When Zr_{Sc} (next to 4 Ag and 6 Ga) in Sc2AgGa2 in C2/m (1 in 12) is calculated with PBEsol, the substitution energy is 0.24 eV.
When Sn_{Sb} (site 2 of 2) in ordered ScAs0.25Sb0.75 in Cmmm (1 in 12) is calculated with LDA (remark: doubtful: it includes the strain energy of another functional's geometry), the substitution energy is 1.20 eV.
We ran PET-MAD-S 1.6 (machine-learned potential) on As_{N} (site 1 of 2) in Nb3CN2 in P21 (1 in 8) and found that its substitution energy is 4.42 eV.
When Sn substituting for Hf in Ti3Hf2C2N3 in R-3m (1 in 8) is calculated with SCAN+rVV10 (remark: doubtful: it includes the strain energy of another functional's geometry), the substitution energy is 6.55 eV.